crystal & symmetry & system & method & result \\
\hline
Li2InAlSeS3 & P1 & -1.6% biaxial strain in the (001) plane & HSE06 & largest Li–ligand distance in the first coordination shell 2.535 Å; out-of-plane strain normal to (001) 1.885 % \\
LiNb3O8 & Cm & at 4 GPa & r²SCAN & largest Li–ligand distance in the first coordination shell 2.110 Å; ΔV/V -3.072 % \\
Li$_{3}$BrICl & Cc & under biaxial strain of +0.75% in the (100) plane & r²SCAN & largest Li–ligand distance in the first coordination shell 2.778 Å; out-of-plane strain normal to (100) -0.553 % \\
LiHgBr$_{3}$ & C2/m & under biaxial strain of -0.5% in the (001) plane & r²SCAN+D3(BJ) & largest Li–ligand distance in the first coordination shell 2.737 Å; out-of-plane strain normal to (001) 0.345 % \\
Ta$_{2}$Li & P2$_{1}$/m & pressurized to 15 GPa & r²SCAN & largest Li–ligand distance in the first coordination shell 3.397 Å; ΔV/V -14.47 % \\
LiSb$_{3}$O$_{4}$Cl$_{2}$ & Amm2 & under biaxial strain of +3% in the (100) plane & HSE06 & largest Li–ligand distance in the first coordination shell 2.075 Å; out-of-plane strain normal to (100) -0.344 % \\
LiO & C2/m & pressurized to 6 GPa & PBEsol & largest Li–ligand distance in the first coordination shell 1.987 Å; ΔV/V -7.056 % \\
Li$_{2}$ThSnSe$_{4}$ & P2/m & under biaxial strain of -1% in the (001) plane & r²SCAN & largest Li–ligand distance in the first coordination shell 2.940 Å; out-of-plane strain normal to (001) 0.620 % \\
ordered Cs$_{0.4}$Li$_{0.6}$I & C2/m & pressurized to 2 GPa & PBEsol & largest Li–ligand distance in the first coordination shell 3.088 Å; ΔV/V -11.23 % \\
Li$_{3}$RhO$_{4}$ & Cmmm & under biaxial strain of -2% in the (010) plane & HSE06 & largest Li–ligand distance in the first coordination shell 2.193 Å; out-of-plane strain normal to (010) 1.894 % \\
Li$_{2}$O & Pnma & under biaxial strain of -2.4% in the (001) plane & r²SCAN & largest Li–ligand distance in the first coordination shell 2.021 Å; out-of-plane strain normal to (001) 1.130 % \\
CaAuLi & Imm2 & pressurized to 1.5 GPa & r²SCAN & largest Li–ligand distance in the first coordination shell 3.304 Å; ΔV/V -3.295 % \\
ordered LiGaSe$_{1.5}$Te$_{0.5}$ & C2 & under biaxial strain of -1% in the (010) plane & r²SCAN & largest Li–ligand distance in the first coordination shell 2.736 Å; out-of-plane strain normal to (010) 1.038 % \\
Li$_{3}$TaSe$_{2}$Te$_{2}$ & Cmm2 & uniaxial strain ε = +0.75% along [010] & r²SCAN & largest Li–ligand distance in the first coordination shell 3.291 Å; average transverse strain -0.207 % \\